* Sn$_2$La$_4$Sb [I$\bar{4}$2d]: r2SCAN EFG tensor eigenvalue V$_{zz}$ for La -5.29 ×10²¹ V/m², EFG asymmetry parameter η at the La site 0.36, modulus of the lanthanum nuclear quadrupole coupling e²Qq/h 26.4 MHz, frequency of the uppermost La NQR line 5.58 MHz, EFG tensor eigenvalue V$_{zz}$ for Sn 4.78 ×10²¹ V/m², EFG asymmetry parameter η at the Sn site 0.31
* Sn$_2$PdMgBa [P4/nmm]: r2SCAN 450 nm reflectance 38 %, 550 nm reflectance 43 %, 633 nm reflectance 42 %, 650 nm reflectance 41 %
* Hf3Ni2Rh2As4 [Pm]: r2SCAN Hf-5d N(E$_F$) per eV per Hf atom 0.57, Ni-3d N(E$_F$) per eV per Ni atom 0.56, Rh-4d N(E$_F$) per eV per Rh atom 0.85, As-4s N(E$_F$) per eV per As atom 0.019, As-4p N(E$_F$) per eV per As atom 0.29
* ZnRh$_4$Sr$_2$Ge$_3$ [P$\bar{4}$m2]: r2SCAN bare Drude plasma energy 3.85 eV, lowest principal unscreened plasma frequency 3.08 eV, energy of the lowest-lying plasmon 13.81 eV, plasmonic quality factor −ε$_1$/ε$_2$ at 633 nm 0.23, absorptance averaged over the solar spectrum in the opaque limit 40 %, T$_{lum}$ (film thickness 10 nm) 29 %
* In$_4$PtMg [Cmcm]: r2SCAN maximum ρλ over the transport axes 26.6 ×10⁻¹⁶ Ω m²
* EuCo2P2 [I4/mmm], 151Eu Mössbauer spectrum: r2SCAN Eu IS vs. EuF$_3$ -8.8 mm/s, Eu Mössbauer quadrupole coupling constant e²qQ -4.52 mm/s, EFG tensor eigenvalue V$_{zz}$ for Eu -3.59 ×10²¹ V/m², EFG asymmetry parameter η at the Eu site 0.00
* SrBa$_2$Na$_3$As$_2$P [Amm2]: r²SCAN+rVV10 formation energy per atom -1.04 eV per atom
* SnMgSr$_2$O$_5$ [Cmc2$_1$]: r2SCAN ratio of bulk modulus to shear modulus 1.42, longitudinal speed of sound 5.03 km s⁻¹, transverse speed of sound 3.03 km s⁻¹, average speed of sound 3.36 km s⁻¹, Debye characteristic temperature 417 K, minimal lattice thermal conductivity (k$_{min}$) 1.1 W/(m·K)
* BiBaK [P6$_3$/mmc]: r²SCAN+rVV10 C11 42.9 GPa, C12 23.6 GPa, C13 8.5 GPa, C33 45.3 GPa, C44 16.0 GPa
* NiAs-type TiS: r2SCAN 450 nm reflectance 51 %, 550 nm reflectance 54 %, 633 nm reflectance 56 %, 650 nm reflectance 57 %
* C30H22Cl2N2O4Pt [P-1]: r²SCAN+rVV10 shifted to the HSE06 gap zero-frequency electronic refractive index 1.84, ε$_{inf}$ 3.38, index of refraction at 589 nm 1.90, long-wavelength Δn 0.401, birefringence value (Δn) at λ = 589 nm 0.470, Abbe coefficient 16
* ordered Hf$_{0.5}$Ti$_{0.5}$Nb$_3$ [Cmmm]: r2SCAN cohesive energy E$_c$ including the spin-orbit interaction 6.03 eV per atom